DFT results

Formula & System & Method & Remark & Result \\
\hline
amorphous In-Ga-Zn oxide (In:Ga:Zn = 3:1:1) & 42 In atoms, defect-free, quenched sample 2 & DFT-r2SCAN & not checked against measurements; a learned potential made the glass & mean initial-state In 1s binding-energy shift (of the 15 bonded to 5 O, relative to the mean of all) 0.10 eV; mean initial-state In 1s binding-energy shift (of the 25 bonded to 6 O, relative to the mean of all) -0.09 eV \\
low-density a-InGaZnO₄ model with ρ = 5.24 g·cm⁻³ & 24 In atoms, pristine, quenched model 4 & DFT-r2SCAN & not checked against measurements; a learned potential made the glass & mean initial-state In 1s binding-energy shift (of the 18 bonded to 5 O, relative to the mean of all) -0.03 eV; mean initial-state In 1s binding-energy shift (of the 4 bonded to 6 O, relative to the mean of all) -0.18 eV \\
non-crystalline In-Ga oxide of metal composition In:Ga = 3:1 & 54 In atoms, pristine, quenched model 3 & DFT-r2SCAN & not checked against measurements; a learned potential made the glass & mean initial-state In 1s binding-energy shift (of the 20 bonded to 5 O, relative to the mean of all) 0.08 eV; mean initial-state In 1s binding-energy shift (of the 33 bonded to 6 O, relative to the mean of all) -0.05 eV \\
non-crystalline In-Zn oxide of metal composition In:Zn = 1:5 & 12 In atoms, pristine, quenched model 1 & DFT-r2SCAN & not checked against measurements; a learned potential made the glass & mean initial-state In 1s binding-energy shift (of the 8 bonded to 5 O, relative to the mean of all) 0.09 eV; mean initial-state In 1s binding-energy shift (of the 4 bonded to 6 O, relative to the mean of all) -0.17 eV \\
a-In–Ga–Zn–O with cation ratio In:Ga:Zn = 4:2:3 & 32 In atoms, pristine, quenched model 5 & DFT-r2SCAN & not checked against measurements; a learned potential made the glass & mean initial-state In 1s binding-energy shift (of the 15 bonded to 5 O, relative to the mean of all) 0.10 eV; mean initial-state In 1s binding-energy shift (of the 16 bonded to 6 O, relative to the mean of all) -0.13 eV \\
amorphous In-Ga-Zn oxide (In:Ga:Zn = 5:1:6) & 30 In atoms, defect-free, quenched sample 3 & DFT-r2SCAN & not checked against measurements; a learned potential made the glass & mean initial-state In 1s binding-energy shift (of the 3 bonded to 4 O, relative to the mean of all) 0.04 eV; mean initial-state In 1s binding-energy shift (of the 13 bonded to 5 O, relative to the mean of all) 0.04 eV; mean initial-state In 1s binding-energy shift (of the 14 bonded to 6 O, relative to the mean of all) -0.05 eV \\
a-In–Ga–Zn–O with cation ratio In:Ga:Zn = 3:1:2 & 36 In atoms, pristine, quenched model 2 & DFT-r2SCAN & not checked against measurements; a learned potential made the glass & mean initial-state In 1s binding-energy shift (of the 17 bonded to 5 O, relative to the mean of all) 0.07 eV; mean initial-state In 1s binding-energy shift (of the 18 bonded to 6 O, relative to the mean of all) -0.08 eV \\
non-crystalline In-Ga oxide of metal composition In:Ga = 2:1 & 48 In atoms, pristine, quenched model 2 & DFT-r2SCAN & not checked against measurements; a learned potential made the glass & mean initial-state In 1s binding-energy shift (of the 3 bonded to 4 O, relative to the mean of all) 0.27 eV; mean initial-state In 1s binding-energy shift (of the 11 bonded to 5 O, relative to the mean of all) 0.09 eV; mean initial-state In 1s binding-energy shift (of the 30 bonded to 6 O, relative to the mean of all) -0.07 eV; mean initial-state In 1s binding-energy shift (of the 4 bonded to 7 O, relative to the mean of all) 0.08 eV \\
a-In–Ga–Zn–O with cation ratio In:Ga:Zn = 4:1:1 & 48 In atoms, pristine, quenched model 2 & DFT-r2SCAN & not checked against measurements; a learned potential made the glass & mean initial-state In 1s binding-energy shift (of the 24 bonded to 5 O, relative to the mean of all) 0.12 eV; mean initial-state In 1s binding-energy shift (of the 23 bonded to 6 O, relative to the mean of all) -0.11 eV \\
a-In–Ga–Zn–O with cation ratio In:Ga:Zn = 1:1:2 & 18 In atoms, pristine, quenched model 3 & DFT-r2SCAN & not checked against measurements; a learned potential made the glass & mean initial-state In 1s binding-energy shift (of the 11 bonded to 5 O, relative to the mean of all) 0.10 eV; mean initial-state In 1s binding-energy shift (of the 6 bonded to 6 O, relative to the mean of all) -0.19 eV \\